First-principles data

formula; system; functional; remark; lg(kf/s⁻¹), ZPE-corrected, at 125 °C; lg(kf/s⁻¹), ZPE-corrected, at 400 °C
near-interface Si dangling bond with three Si back-bonds at SiO2/Si(001) in model 3; 0.8 Å into the Si from interface 2, total charge 0, reaction: Si• + H2O → Si-OH + H; HSE06 + transition-state theory with a kT/h prefactor; "one path at one site in one model; the bonds that change differ from those named; the released atom ends up bonded, not free; the reactants have a lower arrangement; not checked against measurements"; 3.2; 7.4